First-principles data

formula & space group & system & theory & remark & result \\
\hline
enargite Cu$_3$AsS$_4$ & - & Se on the As site, 1 out of 4 & r2SCAN & - & energy of substitution 1.67 eV \\
Ni$_2$CuAl (100) & No. 139 & 7.4 Å thick film & r2SCAN+rVV10 & - & work function Φ 4.80 eV \\
WMoSSe$_3$ & No. 26 & free-standing 2D crystal, 1-layer & r2SCAN & doubtful & electron affinity χ 3.92 eV \\
Ruddlesden-Popper Ba$_2$ZrO$_4$ & - & Na on the Ba site, 1 out of 10 & HSE06 & doubtful: it includes the strain energy of another functional's geometry & energy of substitution 5.26 eV \\
Ta$_2$W$_2$MoS$_{10}$ & - & neutral S vacancy (next to 1 Ta and 2 W) in a sheet, calculated in a cell of 30 atoms & PBEsol & doubtful: the result may have an error that comes from the set-up or the analysis & work function Φ 5.71 eV \\
Hf$_3$Ti$_2$S$_4$Se$_6$ & No. 8 & free-standing 2D crystal, 1-layer & HSE06+D3(BJ) & doubtful: it includes the strain energy of another functional's geometry & ΔH$_f$ -1.39 eV per atom \\
Fe2Pt3Ni3 & Pmmm & - & optPBE-vdW & - & near-Fermi-level density of states (DOS, window half-width ≈ 0.4 eV) 1.007 states/eV per atom; spin polarization near the Fermi level -51.69 %; largest local magnetic moment (spin contribution) 3.038 Bohr magnetons \\
Y$_2$IrNi$_3$ & No. 166 & - & WC & - & near-Fermi-level density of states (DOS, window half-width ≈ 0.4 eV) 0.831 states/eV per atom \\